DFT results

1. Ta4Ti9NaNS25 (P1): r2SCAN formation energy -1.42 eV/atom
2. LiSi6N4 (Cc): r2SCAN formation energy -0.86 eV/atom
3. Sr2TiVO6 (I4/mmm): HSE06 formation energy -3.08 eV/atom
4. MoNbInO7 (P21/m): r2SCAN+rVV10 formation energy -2.29 eV/atom
5. Ga11V36BC12 (Pmm2), no spin: r2SCAN formation energy -0.49 eV/atom
6. Mg20BeSe21 (P1): HSEsol formation energy -1.38 eV/atom
7. Al4Cu4Si7Se18 (C2): r2SCAN+rVV10 formation energy -0.56 eV/atom
8. Ti2LiSiO2 (P63/mmc): r2SCAN formation energy -2.08 eV/atom